Calculations on RbH (rubidium hydride) (P63/mmc) with r2SCAN yield a mean electronic relative permittivity of 2.666, a long-wavelength refractive index (mean over directions) of 1.633 and a birefringence (extraordinary less ordinary index) of 0.014. With PBEsol, we obtain for MgSc2CSn (P4/mmm) (remark: doubtful) a resistivity from phonons at 300 K (in the basal plane) of 29.93 μΩ cm, a resistivity from phonons at 300 K (along c) of 19.35 μΩ cm, an electron-phonon coupling constant λ of 0.095 and an electrons' mean free path at 300 K of 26.12 nm. Calculations on PbTe2 (lead telluride) (I4/mcm) (shear strain of +6.75% between the [110] and [001] directions) with PBEsol (remark: without LO-TO splitting) yield a highest zone-center phonon of 167 cm⁻¹. With HSE06, we obtain for Ag3VSSe3 (R3m) (remark: without LO-TO splitting) a highest zone-center phonon of 414 cm⁻¹. Calculations on W2SeS2Te (P1) with HSE06+D3(BJ) yield a calculated band gap of 1.1 eV. Calculations on AlInSbBi (Pmm2) (-1.6% (010) biaxial strain) with vdW-DF2 yield a volume of 37 Å³ per atom. With HSE06, we obtain for Cd6S5Se (P-3m1) a formation energy of -0.6 eV per atom. Calculations on In3GaSbAs3 (Amm2) (+3.6% biaxial strain in the (100) plane) with PBEsol (remark: without LO-TO splitting) yield a highest zone-center phonon of 206 cm⁻¹. With PBEsol, we obtain for intermetallic NiCu2In4 (R-3m) (+3% (0001) biaxial strain) a lowest optical phonon at the zone centre (negative if imaginary) of 65.38 cm⁻¹. With optB88-vdW, we obtain for intermetallic MnFe2Ni3 (P2/m) a density of states within about 0.2 eV of the Fermi level of 1.040 states/eV per atom, a spin polarisation near the Fermi level of 22.63 % and a largest spin moment on one atom of 2.397 μB. Calculations on Ba2CuS3 (barium copper sulfide) (Immm) with PBEsol yield a formation energy of -1.5 eV per atom. With r2SCAN+D3(BJ), we obtain for TiS2 (titanium disulphide) (P63mc) (+0.8% (0001) biaxial strain) a lowest optical phonon at the zone centre (negative if imaginary) of 29.17 cm⁻¹.